Q: What does r2SCAN give for the barium 3d core state in Sr4BaO5 (#12) (reference: barium, in space group 229)?
A: The binding energy relative to the valence band maximum is 777.65 eV, the core-level binding energy shift is -2.85 eV, the initial-state component of the XPS chemical shift is -4.60 eV and the core-hole screening contribution to the binding energy shift is 1.74 eV.

Q: What does r2SCAN+U give for Y2FeO5 (Pnma)?
A: The root mean square displacement (RMSD) of O along the crystallographic a axis at 298 K is 0.088 Å, the rms displacement of O along the b axis at 298 K is 0.075 Å and the rms thermal displacement of O atoms parallel to c at 298 K is 0.086 Å.

Task: estimate the r2SCAN+U and HSE06 result for Mn5MgO7F (#160).
Answer: elastic constant C11 226 GPa, elastic constant C12 118 GPa, elastic constant C13 96.4 GPa, elastic constant C33 231 GPa, elastic constant C44 45.7 GPa and elastic constant C14 16.7 GPa

Q: What does r2SCAN+rVV10 give for Ba5Sb4 (#64) (calculated at 300 K)?
A: The lattice thermal conductivity is 0.96 W/mK, the isotope-pure lattice thermal conductivity (LTC) is 0.96 W/mK, the κ_lat (grain size 100 nm) is 0.76 W/mK, the lattice thermal diffusivity α_L is 0.96 mm²/s, the constant-volume heat capacity is 1.00 MJ/(m³ K) and the specific-heat-weighted anharmonic phonon linewidth in percent of frequency is 2.0.